{"formula": "Al2Cu", "sg": "I4/mcm", "case": "Sn_Cu center", "xc": "PBEsol", "remark": "not checked against measurements", "ΔEf relative to the most stable Sn site (Cu-rich limit set by E_f = 0 for a native defect) [eV]": 1.96, "ΔEf relative to the most stable Sn site (Al-rich limit set by E_f = 0 for a native defect) [eV]": 0.63, "relative formation energy of Sn (most stable site = 0) at chemical potentials midway between the two limits [eV]": 1.30}
{"formula": "Si2Ti", "sg": "Fddd", "case": "Sn_Si center, lattice parameters ordered a < b < c", "xc": "RPBE", "remark": "not checked against measurements", "ΔEf relative to the most stable Sn site (Ti-rich limit set by E_f = 0 for a native defect) [eV]": 0.00, "ΔEf relative to the most stable Sn site (Si-rich limit set by E_f = 0 for a native defect) [eV]": 1.12, "relative formation energy of Sn (most stable site = 0) at chemical potentials midway between the two limits [eV]": 0.00}
{"formula": "CoSi2", "sg": "Fm-3m", "case": "Sn_Co center", "xc": "RPBE", "remark": "not checked against measurements", "ΔEf relative to the most stable Sn site (Co-rich limit set by E_f = 0 for a native defect) [eV]": 1.78, "ΔEf relative to the most stable Sn site (Si-rich limit set by E_f = 0 for a native defect) [eV]": 0.42, "relative formation energy of Sn (most stable site = 0) at chemical potentials midway between the two limits [eV]": 1.10}
{"formula": "NiSi", "sg": "Pnma", "case": "Sn_Si center", "xc": "r²SCAN", "remark": "not checked against measurements", "ΔEf relative to the most stable Sn site (Ni-rich limit set by E_f = 0 for a native defect) [eV]": 0.00, "ΔEf relative to the most stable Sn site (Si-rich limit set by E_f = 0 for a native defect) [eV]": 0.00, "relative formation energy of Sn (most stable site = 0) at chemical potentials midway between the two limits [eV]": 0.00}
{"formula": "MoSi2", "sg": "I4/mmm", "case": "Sn on Mo's site", "xc": "PBEsol", "remark": "not checked against measurements; may not be converged with the cell's size", "ΔEf relative to the most stable Sn site (Mo-rich limit set by E_f = 0 for a native defect) [eV]": 7.64, "ΔEf relative to the most stable Sn site (Si-rich limit set by E_f = 0 for a native defect) [eV]": 0.00, "relative formation energy of Sn (most stable site = 0) at chemical potentials midway between the two limits [eV]": 3.32}
{"formula": "CoSi", "sg": "P213", "case": "Sn_Si center", "xc": "PBEsol", "remark": "not checked against measurements", "ΔEf relative to the most stable Sn site (Co-rich limit set by E_f = 0 for a native defect) [eV]": 0.00, "ΔEf relative to the most stable Sn site (Si-rich limit set by E_f = 0 for a native defect) [eV]": 0.00, "relative formation energy of Sn (most stable site = 0) at chemical potentials midway between the two limits [eV]": 0.00}